Simulation summary

We ran B2GP-PLYP-D3(BJ)//ωB97X-D3(BJ) on the gas-phase dissociation SiF2(OtBu) → SiF(OtBu) + F (remark: not checked against measurements) and found that its bond cleavage energy at 0 K is 4.53 eV.

When the gas-phase dissociation AsH(iPr) → As(iPr) + H is calculated with r2SCAN-D4//ωB97X-D3(BJ) (remark: not checked against measurements), the bond cleavage energy at 0 K is 2.91 eV.

When the gas-phase dissociation LaMe2 → LaMe + CH3 is calculated with PBE0-D3(BJ)//ωB97X-D3(BJ) (remark: not checked against measurements), the bond cleavage energy at 0 K is 2.55 eV.

We ran ωB97M-V//ωB97X-D3(BJ) on the gas-phase dissociation Al(OH) → Al + OH (remark: not checked against measurements) and found that its bond cleavage energy at 0 K is 5.68 eV.

When the gas-phase dissociation GaMe2(OMe) → GaMe(OMe) + CH3 is calculated with B2GP-PLYP-D3(BJ)//ωB97X-D3(BJ) (remark: not checked against measurements), the bond cleavage energy at 0 K is 3.12 eV.

We ran PBE0-D3(BJ)//ωB97X-D3(BJ) on the reaction RhH(CO)(g) → RhH(g) + CO(g) (remark: not checked against measurements) and found that its bond cleavage energy at 0 K is 2.09 eV.

When the gas-phase dissociation InMe2(NH3) → InMe2 + NH3 is calculated with CCSD(T)//ωB97X-D3(BJ) (remark: not checked against measurements), the bond cleavage energy at 0 K is 0.52 eV.

We ran PBE0-D3(BJ)//ωB97X-D3(BJ) on the gas-phase dissociation GeCl2(PMe3) → GeCl(PMe3) + Cl (remark: not checked against measurements) and found that its bond cleavage energy at 0 K is 3.95 eV.

When the gas-phase dissociation Ni(CO)3 → Ni(CO)2 + CO is calculated with CCSD(T)//ωB97X-D3(BJ) (remark: not checked against measurements), the bond cleavage energy at 0 K is 1.44 eV.

We ran PBE0-D3(BJ)//ωB97X-D3(BJ) on the gas-phase dissociation Al(iPr) → Al + iPr (remark: not checked against measurements) and found that its bond cleavage energy at 0 K is 2.41 eV.

When the gas-phase dissociation AlMe2I → AlMeI + CH3 is calculated with B2GP-PLYP-D3(BJ)//ωB97X-D3(BJ) (remark: not checked against measurements), the bond cleavage energy at 0 K is 3.40 eV.

When RuFCl₃ → RuCl₃ + F (gas phase) is calculated with r2SCAN-D4//ωB97X-D3(BJ) (remark: not checked against measurements; a ground state's spin is unsure), the bond cleavage energy at 0 K is 3.37 eV.

When RhF₂(NH₂) → RhF(NH₂) + F (gas phase) is calculated with CCSD(T)//ωB97X-D3(BJ) (remark: not checked against measurements; a ground state's spin is unsure), the bond cleavage energy at 0 K is 3.52 eV.

We ran B2GP-PLYP-D3(BJ)//ωB97X-D3(BJ) on InF(NH₂) → In(NH₂) + F (gas phase) (remark: not checked against measurements) and found that its bond cleavage energy at 0 K is 3.05 eV.

We ran r2SCAN-D4//ωB97X-D3(BJ) on RuH(CO) → Ru(CO) + H (gas phase) (remark: not checked against measurements) and found that its bond cleavage energy at 0 K is 2.84 eV.

We ran B2GP-PLYP-D3(BJ)//ωB97X-D3(BJ) on the gas-phase dissociation ReMe4 → ReMe3 + CH3 (remark: not checked against measurements) and found that its bond cleavage energy at 0 K is 2.71 eV.

When the gas-phase dissociation Ge(allyl)2 → Ge(allyl) + allyl is calculated with r2SCAN-D4//ωB97X-D3(BJ) (remark: not checked against measurements), the bond cleavage energy at 0 K is 1.77 eV.

When the reaction Fe(CO)₂(g) → Fe(CO)(g) + CO(g) is calculated with B2GP-PLYP-D3(BJ)//ωB97X-D3(BJ) (remark: not checked against measurements; spin-contaminated; a ground state's spin is unsure), the bond cleavage energy at 0 K is 1.91 eV.

When the reaction C₆F₁₂O(g) → (CF₃)₂CFCO(g) + C₂F₅(g) (parent molecule: perfluoro(2-methyl-3-pentanone)) is calculated with ωB97M-V//ωB97X-D3(BJ) (remark: not checked against measurements), the bond cleavage energy at 0 K is 3.33 eV.

We ran r2SCAN-D4//ωB97X-D3(BJ) on the gas-phase dissociation ZrCl2I → ZrCl2 + I (remark: not checked against measurements) and found that its bond cleavage energy at 0 K is 3.80 eV.

We ran CCSD(T)//ωB97X-D3(BJ) on the loss of one Ir atom from Ir(NO) to give NO in the gas phase (remark: not checked against measurements; some of this molecule's thresholds have a large triples correction; includes a large, rough spin-orbit shift) and found that its bond cleavage energy at 0 K is 2.91 eV.

We ran CCSD(T)//ωB97X-D3(BJ) on the gas-phase dissociation AlH2(nPr) → AlH(nPr) + H (remark: not checked against measurements) and found that its bond cleavage energy at 0 K is 3.60 eV.

We ran r2SCAN-D4//ωB97X-D3(BJ) on scission of the bond to H in gaseous C₂F₅CH=CH₂ yielding CF₃CF₂CHCH (parent molecule: 3,3,4,4,4-pentafluoro-1-butene) (remark: not checked against measurements) and found that its bond cleavage energy at 0 K is 4.56 eV.

When the gas-phase dissociation Si(nPr)F2 → SiF2 + nPr is calculated with PBE0-D3(BJ)//ωB97X-D3(BJ) (remark: not checked against measurements), the bond cleavage energy at 0 K is 1.76 eV.